First-principles data

With r²SCAN+rVV10, we obtain for half-Heusler ThRhSb (remark: without LO-TO splitting) a highest optical phonon frequency at Γ of 152 1/cm.
With r²SCAN+rVV10, we obtain for YAsS₄ in #2 (remark: without LO-TO splitting) a highest optical phonon frequency at Γ of 454 1/cm.
With r²SCAN and r²SCAN+rVV10, we obtain for AgIn3P2Se2 in P-4m2 a highest polar longitudinal optical phonon frequency of 335 1/cm.
Calculations on C₆H₅O₃PSn in #9 with r²SCAN+rVV10 and r²SCAN yield a piezoelectric stress coefficient e33 maximized over crystal orientation of 0.28 C m⁻², a highest longitudinal piezoelectric charge constant d of 11.5 pC/N, a maximum longitudinal piezoelectric voltage coefficient of 236 mV m/N, a highest electromechanical coupling constant K² (thickness mode) of 4.9 %, a maximum thickness-shear-mode (TSM) coupling coefficient k² of 2.7 % and a maximum e31,f of a clamped film of 0.13 C m⁻².